{"formula": "interstitial C at the Si-terminated CoSi2(111) ∥ Ta-terminated WC-prototype TaN(0001) coincidence interface", "case": "areal solute density 1/0.86 nm⁻², commensurate 7:12 surface cells, θ = 10.9°, ε(TaN) = -2.2%, -2.2%", "xc": "r²SCAN", "remark": "not checked against measurements; an idealized interface, with no sites tried inside the TaN; it's nearly two separate defects in one place; the conductor would break within itself first", "free-surface segregation energy from its most stable form, which pushes one Co off its site into an interstice, in bulk CoSi2 (negative if bound) (solute on the CoSi2 fracture surface) [eV]": -1.05}